Calculated properties

NiMnPdS<sub>4</sub> (Imma) by r2SCAN meta-GGA → states at the Fermi level 0.39 per eV per atom
Ca3ZrPd4 (P4/mmm) by r2SCAN meta-GGA → states at the Fermi level 0.44 per eV per atom
YCuSn<sub>2</sub> (P4/nmm) by r2SCAN meta-GGA → states at the Fermi level 0.45 per eV per atom
Pt5Ge2 (C2/c) by r2SCAN meta-GGA → states at the Fermi level 0.47 per eV per atom